DFT results

Q: What does harmonic transition-state theory on RPBE//rev-vdW-DF2 give for the surface reaction Mo(C₂H₅)Br₃* + H* ⟶ MoBr₃* + C₂H₆* on the Mo(110) slab (remark: a reactant or product has no intact minimum; further bonds break past the saddle)?
A: The 200 °C forward rate constant per site at unit coverages, log10(k/s⁻¹) is 3.6, the 300 °C forward rate constant per site at unit coverages, log10(k/s⁻¹) is 5.3 and the 400 °C forward rate constant per site at unit coverages, log10(k/s⁻¹) is 6.5.

Q: What does harmonic transition-state theory on RPBE//rev-vdW-DF2 give for the reaction Ni(dmap)* → Ni(CH3N(CH3)CHCH(CH3)O)* + H* on Si-terminated NiSi2(111) (dmap: 1-dimethylamino-2-propoxide) (remark: the barrier may be too low, as DFT didn't follow the whole path)?
A: The log10 k_fwd (s⁻¹) at 200 °C is -3.5, the log10 k_fwd (s⁻¹) at 300 °C is -0.5, the log10 k_fwd (s⁻¹) at 400 °C is 1.7 and the log10 of the reverse reaction rate per site in s⁻¹ at unit coverages and 300 °C is 3.6.

Q: What does harmonic transition-state theory on rev-vdW-DF2 give for the reaction W(Cp)* → W(cyclo[CCHCHCHCH])* + H* on W(110) (remark: this method missed its lab check on barriers)?
A: The log10 k_fwd (s⁻¹) at 200 °C is 7.4, the log10 k_fwd (s⁻¹) at 300 °C is 8.3, the log10 k_fwd (s⁻¹) at 400 °C is 8.9 and the log10 of the reverse reaction rate per site in s⁻¹ at unit coverages and 300 °C is 4.0.

Q: What does harmonic transition-state theory on r²SCAN+rVV10//rev-vdW-DF2 give for the reaction Hf(N(CH3)2)(NH3)* → Hf(N(CH3)2)* + NH3* on Hf/N-terminated HfN(100) (remark: the same calculation in rev-vdW-DF2 missed its lab check on barriers; the program warned about an electronic state)?
A: The log10 k_fwd (s⁻¹) at 200 °C is 2.1, the log10 k_fwd (s⁻¹) at 300 °C is 3.8, the log10 k_fwd (s⁻¹) at 400 °C is 5.1 and the log10 of the reverse reaction rate per site in s⁻¹ at unit coverages and 300 °C is 4.6.

Q: What does harmonic transition-state theory on optB88-vdW//rev-vdW-DF2 give for the reaction AlH(N(CH3)2)2* → AlH(N(CH3)2)* + N(CH3)2* on Al/Co-terminated CoAl(110) (remark: the same calculation in rev-vdW-DF2 missed its lab check on barriers)?
A: The log10 k_fwd (s⁻¹) at 200 °C is 6.4, the log10 k_fwd (s⁻¹) at 300 °C is 7.7, the log10 k_fwd (s⁻¹) at 400 °C is 8.6, the log10 of the reverse reaction rate per site in s⁻¹ at unit coverages and 300 °C is 9.1 and the reactive sticking coefficient at 300 °C (log10) is 0.0.

Task: estimate the harmonic transition-state theory on optB88-vdW//rev-vdW-DF2 result for *N(CH₃)₂ → *CH₃NCH₂ + *H over Cu(111) (remark: the same calculation in rev-vdW-DF2 missed its lab check on barriers).
Answer: log10 k_fwd (s⁻¹) at 200 °C 3.9, log10 k_fwd (s⁻¹) at 300 °C 5.6, log10 k_fwd (s⁻¹) at 400 °C 6.8 and log10 of the reverse reaction rate per site in s⁻¹ at unit coverages and 300 °C 5.5

Task: estimate the harmonic transition-state theory on RPBE//rev-vdW-DF2 result for the reaction SiHOCH(CH2N(CH3)2)(CH3)* → SiOCH(CH2N(CH3)2)(CH3)* + H* on Ni-terminated δ-Ni2Si(100) (axes b < a < c) (remark: no saddle, as the path falls straight to the products).
Answer: log10 k_fwd (s⁻¹) at 200 °C 11.6, log10 k_fwd (s⁻¹) at 300 °C 11.9, log10 k_fwd (s⁻¹) at 400 °C 12.1 and log10 of the reverse reaction rate per site in s⁻¹ at unit coverages and 300 °C 9.7

Task: estimate the harmonic transition-state theory on RPBE//rev-vdW-DF2 result for the loss of one H atom from adsorbed AlH₂I to the Al/Ir-terminated IrAl(110) surface, leaving AlHI* and H* (remark: a bond is so stretched that an adsorbate may be little more than its pieces).
Answer: log10 k_fwd (s⁻¹) at 200 °C 12.7, log10 k_fwd (s⁻¹) at 300 °C 12.8, log10 k_fwd (s⁻¹) at 400 °C 12.9 and log10 of the reverse reaction rate per site in s⁻¹ at unit coverages and 300 °C 9.9

Task: estimate the harmonic transition-state theory on optB88-vdW//rev-vdW-DF2 result for the reaction Rh(chd)* → Rh(cyclo[CH2CHCHCHCHCH])* + H* on Rh(111) (chd: 1,3-cyclohexadiene) (remark: the same calculation in rev-vdW-DF2 missed its lab check on barriers).
Answer: log10 k_fwd (s⁻¹) at 200 °C 6.2, log10 k_fwd (s⁻¹) at 300 °C 7.2, log10 k_fwd (s⁻¹) at 400 °C 7.9 and log10 of the reverse reaction rate per site in s⁻¹ at unit coverages and 300 °C 3.9

Q: What does harmonic transition-state theory on optB88-vdW//rev-vdW-DF2 give for ring-opening reaction of cyclo[CCHCHCHCHCH]* to adsorbed CHCHCHCCHCH over Ru(101̄1) (remark: the same calculation in rev-vdW-DF2 missed its lab check on barriers)?
A: The log10 k_fwd (s⁻¹) at 200 °C is 1.9, the log10 k_fwd (s⁻¹) at 300 °C is 3.9, the log10 k_fwd (s⁻¹) at 400 °C is 5.3 and the log10 of the reverse rate constant in s⁻¹ at 300 °C is 3.5.

Q: What does harmonic transition-state theory on optB88-vdW//rev-vdW-DF2 give for H loss from adsorbed Mo(NH₂)Cl₅ to give Mo(NH)Cl₅* and H* on β-Mo₂N(001) with Mo/N termination (remark: the same calculation in rev-vdW-DF2 missed its lab check on barriers)?
A: The log10 k_fwd (s⁻¹) at 200 °C is 1.6, the log10 k_fwd (s⁻¹) at 300 °C is 3.8, the log10 k_fwd (s⁻¹) at 400 °C is 5.3 and the log10 of the reverse reaction rate per site in s⁻¹ at unit coverages and 300 °C is 3.5.

Task: estimate the harmonic transition-state theory on RPBE//rev-vdW-DF2 result for the reaction HF* → F* + H* on Al-terminated Al3Ta(110).
Answer: log10 k_fwd (s⁻¹) at 200 °C 10.0, log10 k_fwd (s⁻¹) at 300 °C 10.2, log10 k_fwd (s⁻¹) at 400 °C 10.4, log10 of the reverse reaction rate per site in s⁻¹ at unit coverages and 300 °C 1.4 and reactive sticking coefficient at 300 °C (log10) -2.2

Q: What does harmonic transition-state theory on r²SCAN+rVV10//rev-vdW-DF2 give for Ti(NH)F₂(ad) → Ti(HF)NF(ad) on TiN(100) (N/Ti-terminated) (remark: the same calculation in rev-vdW-DF2 missed its lab check on barriers)?
A: The log10 k_fwd (s⁻¹) at 200 °C is -18.3, the log10 k_fwd (s⁻¹) at 300 °C is -12.8, the log10 k_fwd (s⁻¹) at 400 °C is -8.9 and the log10 of the reverse rate constant in s⁻¹ at 300 °C is 10.2.

Task: estimate the harmonic transition-state theory on rev-vdW-DF2 result for the conversion of Ta(NH₃)Cl₂* to Ta(HCl)(NH₂)Cl* on N-terminated ε-TaN(101̄1) (remark: this method missed its lab check on barriers; further bonds break past the saddle).
Answer: log10 k_fwd (s⁻¹) at 200 °C -5.8, log10 k_fwd (s⁻¹) at 300 °C -2.5, log10 k_fwd (s⁻¹) at 400 °C -0.2 and log10 of the reverse rate constant in s⁻¹ at 300 °C 6.9

Task: estimate the harmonic transition-state theory on RPBE//rev-vdW-DF2 result for cleavage of fluorine from surface-bound SiFI₃, with SiI₃ and F both staying adsorbed, on TaSi₂(101̄2) terminated by silicon (remark: the path may rise further; only an estimate, as no saddle converged; further bonds break past the saddle; the reactant is unbound in this method, so this means little).
Answer: log10 k_fwd (s⁻¹) at 200 °C 7.5, log10 k_fwd (s⁻¹) at 300 °C 8.3 and log10 k_fwd (s⁻¹) at 400 °C 8.9

Q: What does harmonic transition-state theory on optB88-vdW//rev-vdW-DF2 give for the reaction ScCp2* → Sc(cyclo[CCHCHCHCH])(Cp)* + H* on Al/Sc-terminated Al3Sc(111) (remark: the same calculation in rev-vdW-DF2 missed its lab check on barriers)?
A: The log10 k_fwd (s⁻¹) at 200 °C is 5.3, the log10 k_fwd (s⁻¹) at 300 °C is 6.6, the log10 k_fwd (s⁻¹) at 400 °C is 7.6 and the log10 of the reverse reaction rate per site in s⁻¹ at unit coverages and 300 °C is 2.1.

Task: estimate the harmonic transition-state theory on rev-vdW-DF2 result for the reaction cyclo[C(CH3)CH2CH2CH2CH]* → cyclo[C(CH3)CH2CH2CHCH]* + H* on Ir(111) (remark: this method missed its lab check on barriers).
Answer: log10 k_fwd (s⁻¹) at 200 °C 9.5, log10 k_fwd (s⁻¹) at 300 °C 10.2, log10 k_fwd (s⁻¹) at 400 °C 10.7, log10 of the reverse reaction rate per site in s⁻¹ at unit coverages and 300 °C 6.0 and reactive sticking coefficient at 300 °C (log10) 0.0

Task: estimate the harmonic transition-state theory on r²SCAN+rVV10//rev-vdW-DF2 result for the reaction CH4* → CH3* + H* on Si-terminated NbSi2(10-12) (remark: the same calculation in rev-vdW-DF2 missed its lab check on barriers; the surface itself rearranges).
Answer: log10 k_fwd (s⁻¹) at 200 °C 0.9, log10 k_fwd (s⁻¹) at 300 °C 2.4, log10 k_fwd (s⁻¹) at 400 °C 3.5, log10 of the reverse reaction rate per site in s⁻¹ at unit coverages and 300 °C -0.1 and reactive sticking coefficient at 300 °C (log10) -9.0

Task: estimate the harmonic transition-state theory on RPBE//rev-vdW-DF2 result for cleavage of hydrogen from surface-bound CHNH, with HCN and H both staying adsorbed, on Al₃Ti(110) terminated by aluminum.
Answer: log10 k_fwd (s⁻¹) at 200 °C 3.6, log10 k_fwd (s⁻¹) at 300 °C 5.3, log10 k_fwd (s⁻¹) at 400 °C 6.6 and log10 of the reverse reaction rate per site in s⁻¹ at unit coverages and 300 °C 5.7

Task: estimate the harmonic transition-state theory on optB88-vdW//rev-vdW-DF2 result for *CH₃NC(CH₃)NCH₂ → *CH₃NC(CH₃)NCH + *H over Ni(111) (remark: the same calculation in rev-vdW-DF2 missed its lab check on barriers).
Answer: log10 k_fwd (s⁻¹) at 200 °C 7.4, log10 k_fwd (s⁻¹) at 300 °C 8.5, log10 k_fwd (s⁻¹) at 400 °C 9.2, log10 of the reverse reaction rate per site in s⁻¹ at unit coverages and 300 °C 7.5 and reactive sticking coefficient at 300 °C (log10) 0.0

Q: What does harmonic transition-state theory on optB88-vdW//rev-vdW-DF2 give for the reaction CHNH* → CNH* + H* on Si-terminated ZrSi2(021) (axes c < a < b) (remark: the same calculation in rev-vdW-DF2 missed its lab check on barriers)?
A: The log10 k_fwd (s⁻¹) at 200 °C is 2.8, the log10 k_fwd (s⁻¹) at 300 °C is 4.5, the log10 k_fwd (s⁻¹) at 400 °C is 5.8 and the log10 of the reverse reaction rate per site in s⁻¹ at unit coverages and 300 °C is 6.5.

Q: What does harmonic transition-state theory on RPBE//rev-vdW-DF2 give for the step in which adsorbed AlI₃ and adsorbed CuI react to give adsorbed AlI₄ and adsorbed Cu on Al-terminated θ-CuAl₂(001) (remark: further bonds break past the saddle)?
A: The 200 °C forward rate constant per site at unit coverages, log10(k/s⁻¹) is 0.9, the 300 °C forward rate constant per site at unit coverages, log10(k/s⁻¹) is 3.0 and the 400 °C forward rate constant per site at unit coverages, log10(k/s⁻¹) is 4.4.

Q: What does harmonic transition-state theory on RPBE//rev-vdW-DF2 give for cleavage of hydrogen from surface-bound CH₃CH(CH₃)NH, with CH₃CH(CH₃)N and H both staying adsorbed, on CoSi₂(111) terminated by silicon?
A: The log10 k_fwd (s⁻¹) at 200 °C is -1.0, the log10 k_fwd (s⁻¹) at 300 °C is 1.5, the log10 k_fwd (s⁻¹) at 400 °C is 3.3 and the log10 of the reverse reaction rate per site in s⁻¹ at unit coverages and 300 °C is 6.5.

Q: What does harmonic transition-state theory on RPBE//rev-vdW-DF2 give for *CH₃OH → *CH₂OH + *H over Pt(111)?
A: The log10 k_fwd (s⁻¹) at 200 °C is 6.6, the log10 k_fwd (s⁻¹) at 300 °C is 7.7, the log10 k_fwd (s⁻¹) at 400 °C is 8.4, the log10 of the reverse reaction rate per site in s⁻¹ at unit coverages and 300 °C is 5.6 and the reactive sticking coefficient at 300 °C (log10) is -9.2.

Q: What does harmonic transition-state theory on rev-vdW-DF2 give for *HN(CH₃)₂ → *CH₃NHCH₂ + *H over Co(0001) (remark: this method missed its lab check on barriers)?
A: The log10 k_fwd (s⁻¹) at 200 °C is 5.0, the log10 k_fwd (s⁻¹) at 300 °C is 6.3, the log10 k_fwd (s⁻¹) at 400 °C is 7.3, the log10 of the reverse reaction rate per site in s⁻¹ at unit coverages and 300 °C is 4.9 and the reactive sticking coefficient at 300 °C (log10) is -1.6.

Q: What does harmonic transition-state theory on r²SCAN+rVV10//rev-vdW-DF2 give for the reaction Sc(Cp)* → Sc(cyclo[CCHCHCHCH])* + H* on Sc/Si-terminated ScSi(010) (axes c < a < b) (remark: the same calculation in rev-vdW-DF2 missed its lab check on barriers; the program warned about an electronic state)?
A: The log10 k_fwd (s⁻¹) at 200 °C is 4.6, the log10 k_fwd (s⁻¹) at 300 °C is 6.1, the log10 k_fwd (s⁻¹) at 400 °C is 7.1 and the log10 of the reverse reaction rate per site in s⁻¹ at unit coverages and 300 °C is 3.7.